| formula | space group | method | result |
|---|---|---|---|
| CrNbSe5 | P21/m | r²SCAN+rVV10 | site moments (Cr) 2.81 μB; site moments (Nb) 0.09 μB |
| Ag3F4 | P6_3/m, no. 176 | r2SCAN | site moments (Ag) 0.22 μB |
| Pu3Ca5N8 | R-3m, no. 166 | r2SCAN | site moments (Pu) 3.35 μB |
| EuRhIn | Pnma | r2SCAN | site moments (Eu) 6.76 μB; site moments (Rh) -0.12 μB |